Simulation summary

Sr2HfZrO6 (space group P4/mbm) | PBE0 (remark: doubtful: it includes the strain energy of another functional's geometry) | ΔE relative to the I4/m configuration 0.127 meV atom⁻¹
Nb2CN (space group Imm2), +1.5% biaxial strain in the (001) plane | GGA-PBE | largest C–ligand distance in the first coordination shell 2.280 Å | out-of-plane strain ε⊥ for the (001) orientation -0.859 %